Calculated properties

| crystal | symmetry | case | theory | remark | result |
|---|---|---|---|---|---|
| cubic TaRhGe | F-43m, no. 216 | - | QSGW | - | computed smallest direct gap 2.180 eV |
| cubic Ba2IrZnO6 | Fm-3m, no. 225 | at 3 GPa | HSE06 hybrid DFT | not the ground state; doubtful: two programs disagree under PBEsol | largest spin moment on one atom 1.392 μB |
| tetragonal TiNbSb | I4/mmm, no. 139 | - | DFT (PBEsol) | without LO-TO splitting | highest zone-center phonon 263 cm-1 |
| monoclinic Pd<sub>2</sub>AgAu | P2/m, no. 10 | - | RPA@r2SCAN | - | energy of mixing from PdAg and PdAu in the R-3m structure -7.351 meV/atom |
| hexagonal Sc<sub>3</sub>IrGa<sub>2</sub>Al<sub>3</sub> | P-62m, no. 189 | - | AM05 | - | formation energy -0.79 eV/atom |
| orthorhombic Ba<sub>2</sub>SiGe | Amm2, no. 38 | - | MS2 | - | volume 32.1 Å³/atom |
| trigonal BaLaCd<sub>2</sub>Sn<sub>2</sub> | P-3m1, no. 164 | - | WC | - | density of states within about 0.2 eV of the Fermi level 0.503 states/eV per atom |
| monoclinic Al<sub>3</sub>GaO<sub>6</sub> | Cm, no. 8 | - | HSE06 hybrid DFT | doubtful: it includes the strain energy of another functional's geometry | energy of mixing from Ga2O3 and Al2O3 in the C2/m structure 13.85 meV/atom |
| monoclinic SSeSn4Te2 | Pm | - | r2SCAN+rVV10 | - | mean distance from the Sn site to its first shell of neighbours 2.816 Å |
| tetragonal SrCaHf<sub>2</sub>N<sub>4</sub> | P4mm, no. 99 | under biaxial strain of +1.6% in the (001) plane, other dimensions fixed | r2SCAN meta-GGA | - | energy relative to the unstrained cell 7.395 meV/atom; mean in-plane stress, positive in tension 4.424 GPa |
| cubic Co<sub>3</sub>Al | Fm-3m, no. 225 | - | MACE-MPA-0 (machine-learned potential) | - | lowest optical phonon at the zone centre (negative if imaginary) 151.5 cm⁻¹ |
| monoclinic SrGa<sub>4</sub>O<sub>7</sub> | C2/c, no. 15 | under uniaxial strain of +0.8% in the [001] direction | DFT (PBEsol) | without LO-TO splitting | highest zone-center phonon 800 cm-1 |
| triclinic Cd<sub>2</sub>MgZn<sub>3</sub>Se<sub>6</sub> | P1, no. 1 | fixed Cd<sub>2</sub>MgZn<sub>3</sub>S<sub>6</sub> cell | HSE06 hybrid DFT | - | computed smallest direct gap 2.713 eV |
| trigonal In<sub>2</sub>GaSb<sub>3</sub> | P3m1, no. 156 | - | DFT (PBEsol) | - | elastic constant C44 19.92 GPa; Poisson's ratio (Hill average) 0.291; Vickers hardness (empirical estimate) 3.275 GPa; longitudinal speed of sound in a polycrystal 3.611 km/s; transverse speed of sound in a polycrystal 1.962 km/s; elastic Debye temperature 203.9 K |
| cubic GaAs | - | +2.25% [110]/[001] shear strain | PET-OMat-S (machine-learned potential) | - | lowest optical phonon at the zone centre (negative if imaginary) 248.3 cm⁻¹ |
| trigonal SrCoO<sub>6</sub>I | P312, no. 149 | - | DFT (PBEsol) | - | formation energy -1.37 eV/atom |
| orthorhombic NaLi<sub>7</sub>O<sub>4</sub> | Imm2, no. 44 | - | DFT (PBEsol) | doubtful: the cell and its end members may not have kept one structure | energy of mixing from Li2O and Na2O in the P42/mnm structure 29.79 meV/atom |
| rhombohedral Li<sub>8</sub>SF<sub>6</sub> | R-3, no. 148 | - | HSE06 hybrid DFT | - | computed smallest direct gap 6.298 eV |
| tetragonal Zn<sub>4</sub>Se<sub>2</sub>STe | I-42m, no. 121 | - | Stillinger-Weber (force field) | - | elastic constant C44 41.06 GPa; highest zone-centre vibration of the computed cell 419.3 cm⁻¹; energy of mixing from Zn4Se3Te and Zn4S3Te in the I-42m structure -0.915 meV/atom; Poisson's ratio (Hill average) 0.308; longitudinal speed of sound in a polycrystal 4.860 km/s; transverse speed of sound in a polycrystal 2.560 km/s |
| SiF4 | I-43m | at 2 GPa | DD-r2SCANH | - | computed band gap 15.25 eV |
| trigonal Li<sub>2</sub>SnN<sub>2</sub> | P-3m1, no. 164 | - | PBEsol+U | - | volume 10.0 Å³/atom |
| HfPtSi | F-43m | at 10 GPa | PET-MAD-S 1.6+D3(BJ) (machine-learned potential) | - | mean lattice thermal conductivity at 300 K 45.61 W/(m K); mean lattice thermal conductivity at 300 K with a single isotope of each element 47.67 W/(m K) |
| MgCd2S2Te | P3m1 | at 3 GPa | r2SCAN meta-GGA | - | lowest optical phonon at the zone centre (negative if imaginary) 27.43 cm⁻¹ |
| monoclinic Sr<sub>4</sub>ZnCdP<sub>2</sub>As<sub>2</sub> | Pm, no. 6 | - | DFT (PBEsol) | doubtful: the cell and its end members may not have kept one structure | energy of mixing from Sr2ZnPAs and Sr2CdPAs in the P21/m structure 17.53 meV/atom |
| tetragonal Zn<sub>5</sub>S<sub>2</sub>Te<sub>3</sub> | I-4m2, no. 119 | - | PET-OMAD-S (machine-learned potential) | without LO-TO splitting | highest zone-center phonon 281 cm-1 |
| tetragonal SrPb<sub>2</sub>Bi | P4/mmm, no. 123 | - | vdW-DF-C09 | - | volume 30.9 Å³/atom |
| tetragonal Ca<sub>2</sub>ZrTiN<sub>4</sub> | P4mm, no. 99 | - | TASK | - | hole mass (harmonic mean over directions) 0.618 m_e |
| KIrS2 | R3m | - | PBEsol+SOC | without LO-TO splitting | highest zone-center phonon 341 cm-1 |
| ScIn2AlN4 | Cmmm | - | DFT (PBEsol) | - | elastic Debye temperature 624.4 K |
| Cs3H2F | Immm | -0.75% biaxial strain in the (001) plane | DD-RSH-CAM+SOC | - | computed smallest direct gap 5.437 eV |
| trigonal NaGeO<sub>6</sub>I | P312, no. 149 | - | HSE06 hybrid DFT | - | computed smallest direct gap 4.923 eV |
| orthorhombic Mg<sub>5</sub>Hg<sub>2</sub>S<sub>6</sub>Se | Imm2, no. 44 | - | PET-OMat-S (machine-learned potential) | - | shear modulus (Hill average) 17.34 GPa; Young's modulus (Hill average) 46.74 GPa; Poisson's ratio (Hill average) 0.348; longitudinal speed of sound in a polycrystal 4.413 km/s; transverse speed of sound in a polycrystal 2.131 km/s; elastic Debye temperature 245.0 K |